Calculated properties

Crystal  Space group  Method  Remark  Magnetization M [Bohr magnetons per atom]
fcc Ir  -  r²SCAN  -  0.0
CsTa₃Te₃  P6₃/m, #176  r²SCAN  -  0.0
CaTi₂O₅  Pbam, #55  r²SCANh  -  0.0
Mo3S3Br  R-3  optB86b-vdW  -  0.0
Ba₂Y₂Sc₂HfRu₂As₂O₈  I4/mmm, #139  LDA  -  0.0
Ir₂Si₃Te₃  R3̄, #148  r²SCAN  -  0.0
AlWO₄  P1̄, #2  r²SCAN+U  -  0.0
HfTaC₂  R3̄m, #166  GGA-PBEsol  -  0.0
In₄Se₅  P3̄m1, #164  r²SCAN  -  0.0
Ca₂HgSe₃  P3̄m1, #164  r²SCAN+rVV10  -  0.0
Mo2C8O2NCl4  P2/m  r²SCAN+rVV10  the magnetic order is undecided  0.0
KBe₄AlAsP₃  Imm2, #44  r²SCAN+rVV10  -  0.0
Ca₇Si₃O  Cmcm, #63  r²SCAN  the magnetic order is undecided  0.0
pyrochlore Sm₂Hf₂O₇  -  r²SCAN  4f moments left out  0.0
BaSnTeO₆  P312, #149  r²SCAN  -  0.0
CaNi₃O₅  P2₁/m, #11  r²SCAN  -  0.0
YGaAl₂  P4/mmm, #123  r²SCAN  -  0.0
TiMo₇  P4/mmm, #123  r²SCAN  -  0.0
Li2PdPtBe4  P4/mmm  r²SCAN  -  0.0
Ga₂SbAs  Pmn2₁, #31  r²SCAN+rVV10  -  0.0
HfNb₄N  P4/nmm, #129  r²SCAN  -  0.0
CaGe2S2  P-3m1  GGA-PBEsol  -  0.0
Ni₂PdSn₄  C2/m, #12  r²SCAN  -  0.0
Cu2ZnBSe3Br  Pmn21  HSE  -  0.0
Ge₂Te₃  R3̄m, #166  r²SCAN  -  0.0
LiSc₂Zn₄Al  P4/mmm, #123  GGA-PBEsol  -  0.0
Ti₂MoSi₂N₆  P3̄m1, #164  r²SCAN  -  0.0
CaIn₅Pb₂  P4/mmm, #123  r²SCAN  -  0.0
La₂GaN₃  C2/c, #15  r²SCANh  -  0.0
Pa2PbC  R-3m  r²SCAN  -  0.0
BiAsO3  Pnn2  r²SCAN+D4  -  0.0
CsFeO₄  Pnma, #62  r²SCAN+U  -  0.2